Computed values

monoclinic HfO2 in #14, point defect Ni_Hf, charge +2, spin 1, about C1 symmetry, nucleus: Hf with 7 O at 2.01 to 2.28 Å, 4.04 Å from the atom with the most spin / HSE (remark: hardly checked against measurements for such a metal; a lower, rearranged state exists; the isotropic part lacks core polarization) / principal ¹⁷⁷Hf hyperfine value (smallest in size): -9.61 MHz / principal ¹⁷⁷Hf hyperfine value (middle in size): -10.3 MHz / principal ¹⁷⁷Hf hyperfine value (largest in size): -10.9 MHz